Computed values

rearranged form of amorphous HfO2 with F, then modified (added HF: 5.0 per nm²), recoil ejection of HF from the surface, HF launched as a whole along the outward normal, its F having 1 bond to surface Hf and lying 2.49 Å below the outermost atom, 1.19 nm² surface cell, T = 0 K | r²SCAN molecular dynamics (remark: not checked against measurements; may be off, as the trajectory didn't conserve energy well; a learned potential made the glass) | outward E_kin of HF after escape (estimate for 1.587 eV recoil) 0.03 eV